Task: estimate the r2SCAN+rVV10 result for antipolar orthorhombic Pbca ZrO2 with an yttrium cation fraction of 6.25% and a compensating oxygen-vacancy concentration of 1.56% of O sites (clamped to the polar phase's (111) plane at 0% biaxial strain, in its own lowest orientation, one quasi-random Zr30Y2O63 cell) (remark: not checked against measurements).
Answer: shortest edge length of the pseudo-cubic unit cell 5.055 Å, pseudocubic lattice parameter bpc, with apc ≤ bpc ≤ cpc 5.115 Å and long-axis lattice parameter of the pseudocubic cell 5.271 Å

Q: What does LAK on r2SCAN geometries give for an O atom (bonded to 1 In, 1 Ga and 1 Zn at 1.85 to 2.16 Å) in amorphous In-Ga-Zn oxide (In:Ga:Zn = 4:2:3) (defect-free, quenched sample 5) (remark: such values missed their lab check; a learned potential made the glass)?
A: The C_Q (e²qQ/h) of ¹⁷O is 4.32 MHz.